(100) orthorhombic ordered Cd0.4Zn0.6S0.8Se0.2 surface (space group Imm2), 7.9 Å thick film
functional: LDA
remark: doubtful: it includes the strain energy of another functional's geometry
surface energy σ: 0.54 J m-2

Nb5V (space group C2/m), (010) surface, 20.4 Å film
functional: HSE06
average DOS within approximately ±0.2 eV of the Fermi level: 1.124 states/eV per atom

AlB7N4P4 (space group Cm)
functional: r2SCAN+D3(BJ)
volume per atom: 10.9 Å^3/atom

(110) tetragonal GaRu4Sc5 surface (space group P4/mmm), 9.1 Å thick film
functional: HISS
average DOS within approximately ±0.2 eV of the Fermi level: 0.467 states/eV per atom

(010) monoclinic CdLiRbS2 surface (space group C2/m), 4.2 Å thick film
functional: PBEsol
ionization potential: 4.89 eV

SnSi3O8 (space group P-4m2)
functional: r2SCAN
volume per atom: 19.4 Å^3/atom

(110) tetragonal Al4Cu surface (space group I4/mmm), 6.0 Å thick film
functional: LDA
WF: 4.60 eV

CdSn3Se4 (space group R-3m), (10-10) surface, 6.0 Å film
functional: PBEsol
surface energy σ: 0.38 J m-2

Nb2W2S7Te (space group P3m1)
functional: MS0
average DOS within approximately ±0.4 eV of the Fermi level: 0.428 states/eV per atom

rhombohedral zinc selenide (space group R3m), Zn-site Ag (site 1 of 3), 1 out of 12
functional: HSE06
remark: doubtful: it includes the strain energy of another functional's geometry
energy of substitution: 2.43 eV

rhombohedral Al4IrPd3 (space group R3), Ir-site Pt, 1 out of 4
functional: optB88-vdW
average DOS within approximately ±0.4 eV of the Fermi level: 0.359 states/eV per atom

ZB indium arsenide, In-site Sb, 1 out of 16
functional: LDA
computed highest occupied to lowest unoccupied eigenvalue gap: 0.046 eV

tetragonal PtRh2Sc (space group P4/mmm)
functional: PBEsol
E_form: -0.77 eV per atom

IrCo2 (space group P-6m2)
functional: HISS
remark: not the ground state
average DOS within approximately ±0.2 eV of the Fermi level: 0.370 states/eV per atom

tetragonal Ir6NiRu (space group P4/mmm), neutral antisite Ir on the Ni sublattice, supercell size: 32 atoms
functional: HSEsol
average DOS within approximately ±0.4 eV of the Fermi level: 0.730 states/eV per atom

monoclinic MoO2Rb2S2 (space group C2/c)
functional: PBEsol
computed largest energy gap near the Fermi level: 2.137 eV
computed highest occupied to lowest unoccupied eigenvalue gap: 2.137 eV

monoclinic Ni2Pt2W (space group C2/m), neutral vacancy on the W sublattice, pure-element reservoirs, 30-atom supercell
functional: BEEF-vdW
remark: doubtful: it includes the strain energy of another functional's geometry
formation enthalpy: 2.48 eV

triclinic C4HfNb5 (space group P-1), neutral native Hf interstitial, supercell size: 30 atoms
functional: OFR2
average DOS within approximately ±0.4 eV of the Fermi level: 0.409 states/eV per atom

monoclinic Ni2Pt2Rh (space group C2/m)
functional: r2SCAN
volume per atom: 13.4 Å^3/atom

(10-10) hexagonal Al3Sc2Zn surface (space group P63/mmc), 9.2 Å thick film
functional: r2SCAN+rVV10
WF: 3.70 eV

MgSc2Zn (space group P4mm), Ga substituting for Zn, 1 in 8
functional: PET-MAD-S 1.6 (machine-learned potential)
energy of substitution: -0.32 eV

rhombohedral Ca2IrRh3 (space group R-3m)
functional: PBEsol+SOC
average DOS within approximately ±0.4 eV of the Fermi level: 1.044 states/eV per atom

(001) tetragonal Rh2YZn4 surface (space group P42/mnm), 10.3 Å thick film
functional: LDA
WF: 4.10 eV

tetragonal Al2CuPt2Ru (space group P-4m2), neutral vacancy on the Cu sublattice, supercell size: 24 atoms
functional: HSE12s
average DOS within approximately ±0.4 eV of the Fermi level: 0.400 states/eV per atom